When the reaction [C6H5O]* + MoCl5 → Cl* + [C6H5O]MoCl4 at a full inhibitor layer of phenol (bound by phenol + OH* → C6H5O* + H2O; 3.6 per nm²), less one molecule per cell, on a-Al₂O₃ slab with 7.2 surface OH per nm² (1.11 nm² cell) is calculated with HSE06-D3(BJ)//r2SCAN+rVV10 (remark: not checked against measurements; from a constrained structure, not a true saddle; one patch of a glass that a learned potential made; the products lie above the transition state; the slab has a lower form), the transition-state level, with the zero of energy at the separated reactants is -0.30 eV. We ran rev-vdW-DF2//r2SCAN+rVV10 on the reaction N-H* + HfCp2Me2 → N-Hf(C5H5)2Me* + CH4 (HfCp2Me2 = bis(cyclopentadienyl)dimethylhafnium) at a full inhibitor layer of butanal (bound by butanal → C4H8O*; 0.9 per nm²) on amorphous Si3N4 with 4.3 NH2 and 4.3 NH per nm² (1.16 nm² cell) (remark: not checked against measurements; its edge-sharing tetrahedra may be unusually reactive; one patch of a glass that a learned potential made; the slab has a lower form) and found that its transition-state level, with the zero of energy at the separated reactants is 0.14 eV, its energy barrier with respect to the adsorbed state is 0.91 eV, its transition-state destabilization by the inhibitor (positive if raised), inhibited minus uninhibited surface at their respective best sites is -0.04 eV, its adsorbed-product state energy with respect to the isolated reactants is -1.69 eV and its reaction energy from the separated reactants to the separated products is -1.59 eV. When the reaction HfCp(NMe2)3 → Hf(C5H5)(NMe2)2* + NMe2* (HfCp(NMe2)3 = (cyclopentadienyl)tris(dimethylamido)hafnium) at a full inhibitor layer of 1,3-dimethylimidazol-2-ylidene (bound by IMe → C5H7N2* + ½ H2; 3.8 per nm²), less one molecule per cell, on bare Ru(0001) (1.57 nm² cell) is calculated with rev-vdW-DF2//r2SCAN+rVV10 (remark: not checked against measurements), the transition-state level, with the zero of energy at the separated reactants is 2.04 eV, the energy barrier with respect to the adsorbed state is 2.99 eV and the transition-state destabilization by the inhibitor (positive if raised), inhibited minus uninhibited surface at their respective best sites is 3.82 eV. We ran ωB97M-V//r2SCAN+rVV10 on the reaction O-H* + InCp → O-In* + CpH (InCp = (cyclopentadienyl)indium) at a full inhibitor layer of (dimethylamino)trimethylsilane (bound by SiMe3(NMe2) + H* → SiC3H9* + C2H7N; 2.8 per nm²) on a-SiO₂ slab with 4.1 surface OH per nm² (1.45 nm² cell) (remark: not checked against measurements; one patch of a glass that a learned potential made; the slab has a lower form) and found that its transition-state level, with the zero of energy at the separated reactants is 1.12 eV, its energy barrier with respect to the adsorbed state is 1.64 eV, its transition-state destabilization by the inhibitor (positive if raised), inhibited minus uninhibited surface at their respective best sites is 0.97 eV, its adsorbed-product state energy with respect to the isolated reactants is -0.28 eV and its reaction energy from the separated reactants to the separated products is 0.03 eV. We ran r2SCAN+rVV10 on the reaction [C4H10O3P]* + Ru(dmbd)(CO)3 → [C4H10O3P]Ru(dmbd)(CO)2* + CO (Ru(dmbd)(CO)3 = tricarbonyl(2,3-dimethylbutadiene)ruthenium) at a full inhibitor layer of butylphosphonic acid (bound by BuPO3H2 → PC4H10O3* + ½ H2; 5.6 per nm²) on bare TiN(100) (1.78 nm² cell) (remark: not checked against measurements; from a constrained structure, not a true saddle) and found that its transition-state level, with the zero of energy at the separated reactants is 6.90 eV and its energy barrier with respect to the adsorbed state is 7.34 eV. We ran r2SCAN+rVV10 on the reaction [C4H9O3P]H* + MoO2Cl2 → [C4H9O3P]MoO2Cl* + HCl at a full inhibitor layer of butylphosphonic acid (bound by BuPO3H2 + OH* → PC4H10O3* + H2O; 3.4 per nm²), less one molecule per cell, on a-MoO₃ surface (4.1 OH nm⁻²) representing the native oxide of molybdenum (1.46 nm² cell) (remark: not checked against measurements; a structure isn't fully relaxed; from a constrained structure, not a true saddle; one patch of a glass that a learned potential made; the reference layer relaxed to a lower form) and found that its transition-state level, with the zero of energy at the separated reactants is -0.03 eV and its energy barrier with respect to the adsorbed state is 0.65 eV. When the reaction [CHO2]* + HfCp(NMe2)3 → NMe2* + [CHO2]Hf(C5H5)(NMe2)2* (HfCp(NMe2)3 = (cyclopentadienyl)tris(dimethylamido)hafnium) at a full inhibitor layer of HCOOH (bound by HCOOH + OH* → CHO2* + H2O; 6.7 per nm²), less one molecule per cell, on amorphous HfO2 with 6.7 OH per nm² (1.19 nm² cell) is calculated with optB88-vdW//r2SCAN+rVV10 (remark: not checked against measurements; from a constrained structure, not a true saddle; one patch of a glass that a learned potential made; the top may be a constrained point on the way into the layer), the transition-state level, with the zero of energy at the separated reactants is -0.64 eV. When the reaction HfI4 → HfI3* + I* on amorphous Ta2O5 with 4.7 OH per nm² (1.27 nm² cell) is calculated with rev-vdW-DF2//r2SCAN+rVV10 (remark: r2SCAN+rVV10 missed its lab check on barriers; a lower path may exist; one patch of a glass that a learned potential made; the saddle covers only part of the step; the slab has a lower form), the transition-state level, with the zero of energy at the separated reactants is -1.34 eV. We ran rev-vdW-DF2//r2SCAN+rVV10 on the reaction [C2H3O2]* + MoCl5 → Cl* + [C2H3O2]MoCl4* at a full inhibitor layer of acetic acid (bound by AcOH + OH* → C2H3O2* + H2O; 5.7 per nm²) on wurtzite CoO(0001) with 5.7 bridging OH per nm² (a model of cobalt's native oxide) (1.40 nm² cell) (remark: not checked against measurements; from a constrained structure, not a true saddle; its electronic state is in doubt; this method nearly closes the oxide's gap) and found that its transition-state level, with the zero of energy at the separated reactants is 0.16 eV. When the reaction Si-N + HCl → Si-Cl + H-N of one molecule with one Si-N bond in amorphous SiOCN with 11% H (modelled as Si40O40N18C10H14) (at one 1.72 Å bond picked for a low transition state, with the attacked Si bonded to 1 O and 3 N, and the leaving N to 1 H and 2 Si at angles of 116° and 116° to the bond) is calculated with PBE0-D3(BJ) on r2SCAN+rVV10 geometries (remark: barely checked against measurements; the glass is a bond-switching model; probably about 0.2 eV too low, to judge by coupled cluster on molecules; the highest of 2 saddles; the attacked bond doesn't fully break), the ΔE‡ (relative to the separated gas molecule and glass) is -0.49 eV and the E_act with respect to the molecule's most favorable state next to the bond is 0.08 eV. We ran r2SCAN+rVV10 on the reaction Mo(PhEt)2 → C16H19Mo* + H* (by C-H scission; Mo(PhEt)2 = bis(ethylbenzene)molybdenum) at a full inhibitor layer of 3-hexyne (bound by hexyne → C6H9* + ½ H2; 3.3 per nm²) on bare Mo(110) (1.54 nm² cell) (remark: not checked against measurements; a structure isn't fully relaxed) and found that its transition-state level, with the zero of energy at the separated reactants is 1.32 eV, its transition-state destabilization by the inhibitor (positive if raised), inhibited minus uninhibited surface at their respective best sites is 4.85 eV and its adsorbed-product state energy with respect to the isolated reactants is 0.40 eV. When the reaction MoF6 → MoF5* + F* on native copper oxide modeled as Cu₂O(100) with 5.6 bridging OH nm⁻² (1.43 nm² cell) is calculated with HSE06-D3(BJ)//r2SCAN+rVV10 (remark: r2SCAN+rVV10 missed its lab check on barriers; a spin crossing wasn't calculated; its electronic state is in doubt), the transition-state level, with the zero of energy at the separated reactants is -0.50 eV. We ran optB88-vdW//r2SCAN+rVV10 on the reaction [C5H7O2]* + MoF6 → F* + [C5H7O2]MoF5* at a full inhibitor layer of acetylacetone (enol) (bound by Hacac → C5H7O2* + ½ H2; 2.7 per nm²) on W(110) (clean surface) (1.48 nm² cell) (remark: not checked against measurements; from a constrained structure, not a true saddle; its electronic state is in doubt) and found that its transition-state level, with the zero of energy at the separated reactants is -0.17 eV. When the reaction Si-O + HBr → Si-Br + H-O of one molecule with one Si-O bond in p-OSG (SiCOH) with 2 CH3 per 3 Si (cell composition Si₂₇C₁₈O₄₅H₅₄) (lowest found in a search over such bonds) is calculated with r2SCAN+rVV10 (remark: barely checked against measurements; the glass is a bond-switching model; probably about 0.2 eV too low, to judge by coupled cluster on molecules), the ΔE‡ (relative to the separated gas molecule and glass) is 0.74 eV. When the reaction O-H* + RuO4 → O-RuO3(OH)* on (0001)-oriented wurtzite ZnO with a hydroxyl-terminated surface carrying 5.6 bridged OH groups/nm² (1.08 nm² cell) is calculated with HSE06-D3(BJ)//r2SCAN+rVV10 (remark: r2SCAN+rVV10 missed its lab check on barriers; a higher saddle may lie on the way; its electronic state is in doubt; the path was followed in a higher electronic state; the polar slab has an unscreened field), the transition-state level, with the zero of energy at the separated reactants is -0.47 eV. When the reaction HfCl4 → HfCl3* + Cl* at a full inhibitor layer of aniline (bound by aniline → C6H6N* + H*; 4.5 per nm²) on bare C54-phase TiSi₂(001) (1.57 nm² cell) is calculated with r2SCAN+rVV10 (remark: not checked against measurements; from a constrained structure, not a true saddle; the inhibitors move aside, over an unknown barrier; the slab has a lower form; the top may be a constrained point on the way into the layer), the transition-state level, with the zero of energy at the separated reactants is 2.18 eV and the transition-state destabilization by the inhibitor (positive if raised), inhibited minus uninhibited surface at their respective best sites is 5.58 eV. We ran rev-vdW-DF2//r2SCAN+rVV10 on the reaction Si-H* + Ru(EtCp)(dmpd) → Si-Ru(dmpd)* + EtCpH (with further changes of bonds; Ru(EtCp)(dmpd) = (2,4-dimethylpentadienyl)(ethylcyclopentadienyl)ruthenium) on H/Si(100)-(2×1) at one H per dimer atom (1.18 nm² cell) (remark: r2SCAN+rVV10 missed its lab check on barriers; a lower path may exist; the saddle covers only part of the step) and found that its transition-state level, with the zero of energy at the separated reactants is 0.96 eV. When the reaction HfCp(NMe2)3 → Hf(C5H5)(NMe2)2* + NMe2* (HfCp(NMe2)3 = (cyclopentadienyl)tris(dimethylamido)hafnium) at a full inhibitor layer of butylphosphonic acid (bound by BuPO3H2 → PC4H10O3* + ½ H2; 5.4 per nm²) on Cu(111) (clean surface) (1.48 nm² cell) is calculated with optB88-vdW//r2SCAN+rVV10 (remark: not checked against measurements; a surface atom is drawn up, over an unknown barrier; from a constrained structure, not a true saddle; its electronic state is in doubt; the inhibitors move aside, over an unknown barrier), the transition-state level, with the zero of energy at the separated reactants is 2.67 eV, the energy barrier with respect to the adsorbed state is 3.44 eV and the transition-state destabilization by the inhibitor (positive if raised), inhibited minus uninhibited surface at their respective best sites is 3.06 eV. When the reaction O-H* + SiMe3(NMe2) → O-SiMe3* + HNMe2 (SiMe3(NMe2) = (dimethylamino)trimethylsilane) on amorphous-like RuO₂ layer on Ru(0001) with 3.8 surface OH per nm² (modelling Ru's native oxide) (1.57 nm² cell) is calculated with optB88-vdW//r2SCAN+rVV10 (remark: r2SCAN+rVV10 missed its lab check on barriers; a structure isn't fully relaxed; its electronic state is in doubt; one patch of a glass that a learned potential made; other bonds change too), the transition-state level, with the zero of energy at the separated reactants is -0.64 eV. When the reaction O-H* + MoCl5 → O-MoCl4* + HCl at a full inhibitor layer of acetylacetone (enol) (bound by Hacac + OH* → C5H7O2* + H2O; 2.0 per nm²) on a-TiO₂ slab with 4.1 surface OH per nm² (1.46 nm² cell) is calculated with r2SCAN+rVV10 (remark: not checked against measurements; one patch of a glass that a learned potential made), the transition-state level, with the zero of energy at the separated reactants is -0.40 eV, the energy barrier with respect to the adsorbed state is 0.49 eV, the transition-state destabilization by the inhibitor (positive if raised), inhibited minus uninhibited surface at their respective best sites is 0.58 eV, the adsorbed-product state energy with respect to the isolated reactants is -1.26 eV and the reaction energy from the separated reactants to the separated products is -0.95 eV. When the reaction Ru(EtCp)2 → C14H17Ru* + H* (by C-H scission; Ru(EtCp)2 = bis(ethylcyclopentadienyl)ruthenium) on OH-terminated a-WO₃ (4.1 OH/nm²) as a model for tungsten native oxide (1.46 nm² cell) is calculated with HSE06-D3(BJ)//r2SCAN+rVV10 (remark: r2SCAN+rVV10 missed its lab check on barriers; a higher saddle may lie on the way; an unconfirmed saddle; its electronic state is in doubt; one patch of a glass that a learned potential made), the transition-state level, with the zero of energy at the separated reactants is 0.51 eV. We ran HSE06-D3(BJ)//r2SCAN+rVV10 on the etch step (*Ge)3Ge(OH) + HF(g) → (*Ge)2GeF(OH) + *GeH (HF breaking the Ge-Ge back bond) on (111) surface of germanium with every outermost atom terminated by a single hydrogen atom (1.25 nm² cell) (remark: r2SCAN+rVV10 missed its lab check on barriers; a structure isn't fully relaxed) and found that its transition-state energy minus the sum of the isolated reactant energies is 1.82 eV. When the reaction Si-O + HCl → Si-Cl + H-O of one molecule with one Si-O bond in phosphorus-doped oxide (PSG) with 1 P per 8 Si (Si₃₂P₄O₇₄ cell) (at one 1.63 Å bond picked for a low transition state, with the attacked Si bonded to 4 O, and the leaving O to 2 Si at an angle of 137° to the bond) is calculated with PBE0-D3(BJ) on r2SCAN+rVV10 geometries (remark: barely checked against measurements; the glass is a bond-switching model; probably about 0.2 eV too low, to judge by coupled cluster on molecules; the highest of 2 saddles), the ΔE‡ (relative to the separated gas molecule and glass) is 0.68 eV and the E_act with respect to the molecule's most favorable state next to the bond is 1.10 eV. We ran PBE0-D3(BJ) on r2SCAN+rVV10 geometries on the reaction P=O + NH3 → P(NH2)-OH of one molecule with one P=O bond in borophosphosilicate glass with three B and two P to 14 Si (modelled as Si28B6P4O75) (at one 1.46 Å bond picked for a low product, with the attacked P bonded to 4 O, and the double bond's O to 1 P) (remark: barely checked against measurements; the glass is a bond-switching model; probably about 0.2 eV too low, to judge by coupled cluster on molecules) and found that its ΔE‡ (relative to the separated gas molecule and glass) is 1.99 eV.